Computed values

Compound & Space group & Case & Functional & Remark & Result \\
\hline
triclinic HfZrO₄ & #2 & P_O, at the 2i position of the ordered alloy, a site surrounded by 1 Hf, 2 Zr and 1 O atoms at 2.20 Å on average, with chemical potentials set to their elemental values & DFT-HSE06 & not checked against measurements & formation energy (EF = Eg/2) 6.68 eV; lowest-formation-energy charge state at midgap 3 e; defect formation energy at the valence band maximum (q = +3) -1.49 eV; defect formation energy at the valence band maximum (q = +1) 4.50 eV; defect formation energy at the valence band maximum (q = -1) 11.50 eV \\
gaseous MoO2Cl(NEtMe) & - & name: chloro(ethylmethylamido)dioxomolybdenum & ωB97X-D3(BJ) & - & Mo partial atomic charge (Hirshfeld) 0.87 e; q_Hirshfeld per O atom -0.36 e; Cl partial atomic charge (Hirshfeld) -0.22 e; stockholder (Hirshfeld) charge on the ethyl(methyl)amido ligand 0.06 e \\
polar orthorhombic (Pca21) ZrO2 with La on 3.12% of the cation sites, Y on 3.12% of the cation sites and compensating vacancies on 1.56% of the O sites & - & stress-free, one quasi-random Zr30LaYO63 cell, uniform polarization reversal with oxygen crossing the cation planes, through Pbcm & DFT-r2SCAN & not checked against measurements & ferroelectric switching barrier 134.7 meV per formula unit; ΔE between final and initial polarization states, E_final − E_initial, with dopants kept on their original sites -3.3 meV per formula unit; spontaneous polarization Ps (half the switched charge along c) 66.7 μC/cm² \\
near-interfacial V_O defect with one N atom added, a-HfO₂ on a-In₂O₃ & - & a-HfO₂ side of interface 1, d = 0.0 Å & DFT-HSE06 & one site in one model & total spin magnetic moment (q = -1) 0.00 Bohr magnetons; shortest bond distance from the N atom, to a neighbouring Hf, charge state -1 2.116 Å; intrinsic atomic orbital (IAO) partial charge of N in charge state -1 -0.94 e \\
3-layer stack of InSe in AbbA BccB CbbC stacking & - & stacking listed bottom to top, anions in uppercase & HSE06 on r2SCAN+rVV10 geometries & not checked against measurements & wavefunction weight on layer 2 from the bottom at the conduction band edge Ec 42 %; wavefunction weight on layer 3 from the bottom at the conduction band edge Ec 30 % \\
α-AlF₃(01-12), five-coordinated site & - & reaction Al(NMe2)2* + F* + Ga(NMe2)3(g) → Al(NMe2)3* + GaF(NMe2)2(g) at a top Al atom (originally bonded to 5 F), A = 1.92 nm² per surface cell & ωB97M-V//r2SCAN+rVV10 & not checked against measurements; a state may be metastable & energy of reaction for ligand uptake 0.58 eV \\
diffusion of the Si self-interstitial along the coincidence interface of Pnma NiSi(010) with two sheets of graphene & - & coincidence lattice of 4:21 surface meshes, azimuthal rotation 12.6°, graphene strained by 2.4% and 1% & rev-vdW-DF2 & the same calculation in r2SCAN missed its lab check; an idealized interface & migration energy along [100] 0.53 eV; migration energy along [00-1] 0.53 eV \\
monoclinic ZrO₂ & - & Re_Zr, total spin moment of 1 μB in the +2 charge state and 2 μB in the +1 charge state & DD-r2SCAN & - & configuration coordinate displacement ΔQ for the +2/+1 transition 1.90 amu^½ Å; largest single-atom relaxation between charge states +2 and +1 0.10 Å \\
methylated a-SiO₂ (SiOCH model) with 2.8 Si-CH₃ and 1.4 OH per nm² & - & RuO4 adsorbed on a full inhibitor layer of (dimethylamino)dimethyl(octyl)silane (bound by SiMe2(nOct)(NMe2) + H* → SiC10H23* + C2H7N; 0.7 per nm²), supercell area 1.45 nm², p_gas = 10 Pa & transition-state theory on rev-vdW-DF2//r2SCAN+rVV10 & not checked against measurements; one patch of a glass that a learned potential made; the slab may have a lower form; with estimated vibrations & log10 of the equilibrium site occupancy (fraction of sites) by the intact molecule at 250 °C, neglecting reactions -8.9 \\
gaseous V(SiH2Cl)Cl3 & - & - & ωB97X-D3(BJ) & - & μ 0.35 D \\
planar-constrained hexagonal h-Al₀.₆₇Sc₀.₃₃N with 12.5% of the cations replaced by Gd & - & 0 GPa, Al₂₆Sc₁₆Gd₆N₄₈ quasirandom supercell, single configuration & HSE06 on r2SCAN+rVV10 geometries & not checked against measurements; 4f levels left out & ΔE_VBM with respect to the wurtzite phase (aligned at anion sites) 1.19 eV; CBO with respect to the wurtzite phase (anion-aligned, positive if higher than in wurtzite) -0.81 eV \\
H-covered 2×2 InP(001) surface & - & reaction GaCH3(g) + H* → GaH(CH3)* (insertion in a surface bond) at a surface P atom, dimers with one H each, 1.39 nm² simulation cell & r2SCAN+rVV10 & - & zero-point correction to Ea from the adsorbed state -0.07 eV; ZPE correction to the apparent activation barrier, measured from the separated reactants -0.03 eV; change in the pre-reaction adsorption energy on including ZPE 0.04 eV; change in the product's energy relative to the separated reactants on including ZPE 0.05 eV \\
thermal ALD of CoSi on Co/Si-terminated CoSi(100) from Co(CH2CHCH2)(CO)3, then SiH4 & - & doses: 10 Pa for 2 s then 100 Pa for 10 s, with 5 s purges & a mean-field microkinetic model on RPBE//rev-vdW-DF2 (worse than guessing on published processes) & this model missed its lab check; growth from the precursor alone may be false; the model has no sink for the precursor's carbon, so any that stays limits growth; self-limited growth, off the film's composition; growth that counts as self-limited may still rise with the dose & net Co gain per ALD cycle at a substrate temperature of 400 °C 0.26 atoms/nm²; net Si gain per ALD cycle at a substrate temperature of 400 °C 0.52 atoms/nm² \\
Al–F bond scission on electron attachment to gas-phase AlF giving Al⁻ and neutral F & - & - & B2GP-PLYP-D3(BJ)//ωB97X-D3(BJ) & not checked against measurements & thermochemical threshold at 0 K 6.59 eV \\
the reaction CCHCHCO* + O* → CCCHCO* + OH* on Mo(110) & - & - & rev-vdW-DF2 & - & C-H bond length in the transition state (breaking bond) 1.78 Å; hydrogen-oxygen distance in the activated complex (bond being formed) 1.07 Å; magnitude of the imaginary frequency at the transition state in the rigid-slab approximation 388 cm⁻¹; net adsorbate charge at the transition state from Bader analysis -2.79 e; zero-point energy contribution to the forward activation barrier -0.14 eV \\
alpha-Al2O3 & R-3c & W on Al's site, charge +3 & r2SCAN + T-matrix & not checked against measurements; the defect's scattering is probably a little low; a weak resonance can come from the cell's size & phonon frequency at the scattering resonance 3.4 THz \\
an isolated pair of neutral Sc and Sb atoms & - & lowest electronic state found, the interaction energy over the bare nuclei's repulsion & scalar-relativistic r2SCAN & not checked against measurements & φ(r = 1.2 Å) 0.00602; φ(r = 1.3 Å) 0.00437; φ(r = 1.4 Å) 0.00314; φ(r = 1.5 Å) 0.00225; φ(r = 1.6 Å) 0.00161; φ(r = 1.8 Å) 0.000678 \\
elementary step cyclo[CH₂CH₂CH₂CHCH₂CH₂CHCH]* → 1,5-COD* + H* over Ir(111) & - & cod: 1,5-cyclooctadiene & r2SCAN+rVV10//rev-vdW-DF2 & the same calculation in rev-vdW-DF2 missed its lab check & forward barrier Ea,fwd, referenced to the adsorbed reactant 0.77 eV \\
bond scission of adsorbed CHCHCHCHCHO that gives CCHCHCHCHO* and H* on nickel (111) & - & - & r2SCAN+rVV10//rev-vdW-DF2 & the same calculation in rev-vdW-DF2 missed its lab check & forward barrier Ea,fwd, referenced to the adsorbed reactant 0.76 eV \\
gas-phase dissociation SiMe(CF3)⁺ → Si(CF3) + CH3⁺ & - & - & ωB97M-V//ωB97X-D3(BJ) & not checked against measurements & dissociation energy D_0 4.21 eV \\
wurtzite GaN with Sc on 50% of the cation sites & - & (0001) film at +3% biaxial strain, one quasi-random Ga24Sc24N48 cell, single domain & r2SCAN+rVV10 & this method missed its lab check & out-of-plane d33,f of a substrate-clamped film 33.84 pm/V \\
LaYbO₃ with the ilmenite structure & - & at zero stress & DFT-PBEsol & not checked against measurements; the ilmenite-type cell's phonons weren't tested & E − E_perovskite 326.8 meV per formula unit \\
dissociation of gaseous Sn(NH₂)₃ into Sn(NH₂)₂ and NH₂ & - & - & r2SCAN-D4//ωB97X-D3(BJ) & not checked against measurements & energy required to break the bond at T = 0 K 1.28 eV \\
peroxide-type STH defect (q = +2) in a-In₂O₃ & - & on atoms within a few Å of an O site at the top of the valence band, originally bonded to In at 2.14 Å, In at 2.21 Å, In at 2.31 Å, In at 2.31 Å, Fermi level at the conduction band minimum, against the perfect film & DFT-HSE06 & a learned potential made the glass; not checked against measurements, and a related check on crystals missed; one site in one model & defect formation energy, q = +2 2.08 eV \\
O-site vacancy in amorphous quaternary In–Ga–Zn–O, In:Ga:Zn = 1:3:6 & - & N = 154 atoms, sample 2, EF − E_CBM = 0, with respect to ½O₂ & DFT-HSE06 & a learned potential made the glass; not checked against measurements; corrected for the glass's own relaxation & E_form,min + E_mig (long-range), charge +2 4.21 eV \\
CHCHCHCHC(ads) on Ru(10-15) & - & - & optB88-vdW//rev-vdW-DF2 & the same calculation in rev-vdW-DF2 missed its lab check & formation energy (reference species: CH₄(g), H₂(g)) 3.77 eV \\
gaseous OCFCO & - & - & ωB97M-V//ωB97X-D3(BJ) & not checked against measurements & adiabatic ionization energy (AIE) 8.75 eV \\
4H-SiC & - & Te_C, Wyckoff 2a site with 4 Si neighbours, mean distance 1.89 Å, chemical potentials set to the elemental phases & r2SCAN with HSE06 band edges & a lower state may be missing; not converged with the cell's size; not checked against measurements & formation energy (EF = Eg/2) 6.86 eV; lowest-formation-energy charge state at midgap 2 e \\
the second transition state in the aqueous cleavage of the Si-N bond of Si(OPO(OH)2)(OH)2-NHSiH3 (a cluster model of nitride in phosphoric acid) by acid hydrolysis with H3O⁺ & - & 3 further explicit waters, etchant at 1 mol/L, associative path; at this point: H transfer & ωB97M-V/SMD//B3LYP-D4 & - & Wiberg bond order between the central Si and the leaving N 0.43; intrinsic atomic orbital (IAO) charge on the Si center 1.87 e; charge of the departing N atom in the intrinsic atomic orbital basis -0.93 e \\
bare RuAl (110) substrate & - & Br atom (bonded to 2 Ru and Al of the surface; one of 2 alike) of reacted SiBr4 (split into BrSi (on Ru), 2 × Br (on Al and Ru) and Br (on Ru)), 1.00 nm⁻² coverage & RPBE ΔSCF on r2SCAN+rVV10 geometries & not checked against measurements; other products may be lower & Br 3d5/2 binding energy shift relative to Br bonded to Si in gas-phase SiBr₄ (work function of the adsorbate-free surface added) -2.73 eV \\
antipolar orthorhombic Pbca Hf₀.₅Zr₀.₅O₂ with a scandium cation fraction of 6.25% and a compensating oxygen-vacancy concentration of 1.56% of O sites & - & -3% biaxial strain relative to the polar phase's (001) plane, lowest-energy orientation for this phase, one Hf₁₅Zr₁₅Sc₂O₆₃ SQS cell & HSE06 on r2SCAN+rVV10 geometries & not checked against measurements & highest occupied level relative to that of the polar Pca2_1 film, aligned at the anions -0.23 eV; ΔEC relative to the polar Pca21 film (aligned at the anions) -0.11 eV \\
the reaction Mo(N(CH3)2)* + H* → Mo* + HN(CH3)2* on Si-terminated hexagonal MoSi2(10-11) & - & - & rev-vdW-DF2 & the saddle is only one stage's, and another may be higher; DFT didn't follow the whole path & Mo-N bond length in the transition state (breaking bond) 2.08 Å; nitrogen-hydrogen distance in the activated complex (bond being formed) 1.66 Å; magnitude of the imaginary frequency at the transition state in the rigid-slab approximation 745 cm⁻¹; net adsorbate charge at the transition state from Bader analysis -0.02 e; zero-point energy contribution to the forward activation barrier -0.06 eV \\